CuGePS (R3m) by HSE06 -> calculated minimum direct energy gap 0.651 eV
Cs2Li4Ac2BiSb3 (Cm) by r2SCAN -> calculated minimum direct energy gap 1.124 eV
half-Heusler YNiBi by GW (G0W0@PBE) -> calculated minimum direct energy gap 0.814 eV
C3H9ClSi (P21/m), at p = 8 GPa by DD-r2SCANH -> calculated minimum direct energy gap 9.319 eV
strontium hafnium sulfide (I4/mcm) by DD-RSH-CAM -> calculated minimum direct energy gap 2.187 eV
C28H30O2S2 (P-1), at p = 4 GPa by HSE06+D3 -> calculated minimum direct energy gap 1.325 eV, hole conductivity effective mass (directional harmonic mean) 1.519 mₑ
LiLu2NbO6 (P21/c) by DSH -> calculated minimum direct energy gap 6.624 eV
Rb2CdGeSe4 (I-4) by r2SCAN0 -> calculated minimum direct energy gap 3.394 eV